Formula  Space group  System  Functional  Result
B2AlP2As  P3m1  (11-20) face, 3.5 Å film  DFT-PBE  nearest-neighbor distance averaged over all atoms 1.969 Å; extent of the slab's atomic coordinates along the surface normal 2.579 Å; shortest interatomic distance 1.855 Å
HfNbAlC  P-3m1  (10-10) face, 13.9 Å film  DFT-PBE  nearest-neighbor distance averaged over all atoms 2.355 Å; extent of the slab's atomic coordinates along the surface normal 12.64 Å; shortest interatomic distance 2.128 Å
LiNbS3  R3c  (11-20) face, 12.6 Å film  DFT-PBE  nearest-neighbor distance averaged over all atoms 2.338 Å; extent of the slab's atomic coordinates along the surface normal 11.86 Å; shortest interatomic distance 2.201 Å
Na2CdSi  F-43m  (110) face, 12.3 Å film  DFT-PBE  nearest-neighbor distance averaged over all atoms 2.911 Å; extent of the slab's atomic coordinates along the surface normal 14.32 Å; shortest interatomic distance 2.693 Å
ThRhGa  P-62m  (10-10) face, 12.3 Å film  DFT-r2SCAN  nearest-neighbor distance averaged over all atoms 2.728 Å; extent of the slab's atomic coordinates along the surface normal 10.93 Å; shortest interatomic distance 2.611 Å
PdTaNbS6  Cm  freestanding sheet, 2 layers  PBE+D3(BJ)  nearest-neighbor distance averaged over all atoms 2.401 Å; distance between the outermost atomic planes 9.387 Å; average interlayer distance d 5.734 Å
Hf2TiC3  Immm  (001) face, 9.6 Å film  DFT-PBEsol  nearest-neighbor distance averaged over all atoms 2.159 Å; extent of the slab's atomic coordinates along the surface normal 7.730 Å; shortest interatomic distance 2.111 Å
graphite (C)  P63/mmc  sheet, 1 layer  rev-vdW-DF2  nearest-neighbor distance averaged over all atoms 1.425 Å; distance between the outermost atomic planes 0.000 Å; lattice parameter along the a axis 2.468 Å
VWSi4  C2/m  (110) face, 5.9 Å film  DFT-r2SCAN  nearest-neighbor distance averaged over all atoms 2.486 Å; extent of the slab's atomic coordinates along the surface normal 4.618 Å; shortest interatomic distance 2.459 Å
TiNiCu  I4mm  (110) face, 8.7 Å film  DFT (LDA)  nearest-neighbor distance averaged over all atoms 2.403 Å; extent of the slab's atomic coordinates along the surface normal 6.568 Å; shortest interatomic distance 2.323 Å
indium monoantimonide  -  (110) face, 4.7 Å film  DFT-PBE  nearest-neighbor distance averaged over all atoms 2.829 Å; extent of the slab's atomic coordinates along the surface normal 2.993 Å; shortest interatomic distance 2.829 Å
Cu2NiSn  P21/m  (010) face, 6.4 Å film  DFT-PBEsol  nearest-neighbor distance averaged over all atoms 2.551 Å; extent of the slab's atomic coordinates along the surface normal 4.708 Å; shortest interatomic distance 2.518 Å